DFT results

When BaCu₃Te₃ [P4/nmm] is calculated with the learned potential PET-MAD, the ΔE_MLIP (lowest alternative structure found minus the crystal, both MLIP-relaxed only) is -95 meV/atom.
We ran r²SCAN on Na₃TbTl₄ [Im3̄m] (remark: 4f levels left out) and found that its calculated band gap is 0.00 eV.
When PbBi₂Po₂Te₂ [R3̄m] is calculated with HSE, the calculated band gap is 0.44 eV.
When Mg₂RhH₇ [Fm3̄m] is calculated with r²SCAN, the formation energy per atom is -0.17 eV/atom.